Simulation summary

rhombohedral K1 Li1 Nb2 O6 (R3, rhombohedral) was studied in PBEsol, where its volume equals 12 Å³/atom. Within LDA, VGeSe4 (P-3m1) (1 + 1 superlattice) is found to have a spin polarisation near the Fermi level of 13.07 % and a largest spin moment on one atom of 0.517 μB.